Simulation summary

compound; symmetry; system; functional; remark; uniaxial stress, positive in tension [GPa]
orthorhombic RuIrNiCu; Pmm2; -1.5% [100] uniaxial strain, lateral dimensions fixed; DFT-PBE; doubtful; -7.209
Ge3Si3N8; C2; +3.6% uniaxial strain along [100]; DFT-PBE; -; 11.95
Ge2BiGaTe5; P3m1; +2% uniaxial strain along [1-100]; r2SCAN+rVV10; -; 0.301
TiCoNiSi6; I4mm; +3% uniaxial strain along [100]; DFT-PBE; -; 4.419
tetragonal SrCa₃Hg₂Sn₂; P4̄m2; under uniaxial strain of +3% in the [001] direction; DFT-PBE; -; 1.792
NaYbSe2; R-3m; -3% uniaxial strain along [1-100], other dimensions held; DFT-PBE; 4f levels left out; -2.939
rhombohedral AuCu₆; R3̄m; under uniaxial strain of -1% in the [0001] direction; DFT-PBEsol; doubtful; -1.562
trigonal LiMg₂; P3̄m1; under uniaxial strain of +2.25% in the [112̄0] direction; MEAM (force field); -; 0.666
monoclinic CuGaBr₄; C2/m; under uniaxial strain of -1% in the [010] direction; PBE+D3(BJ); doubtful; -0.547
monoclinic GeSi₃O₈; P2/m; +3% [100] uniaxial strain, lateral dimensions fixed; DFT-PBEsol; -; 10.67
TaNbO5; P21/m; -3.6% uniaxial strain along [010], other dimensions held; DFT-PBEsol; -; -13.22
PtPdSi; F-43m; +3% uniaxial strain along [001]; DFT (r2SCAN); -; -0.631
TaSbO5; Pm; +2.4% uniaxial strain along [010]; DFT-PBEsol; -; 12.55
Cu4Cl3Br; P3m1; +1.2% uniaxial strain along [1-100]; DFT-PBEsol; doubtful; 0.386
CoAgCu2; Pmm2; -1.6% uniaxial strain along [001]; DFT-PBEsol; doubtful; -2.469
Ge5Sn3; P3m1; -3.6% uniaxial strain along [0001]; DFT-PBE; -; -3.891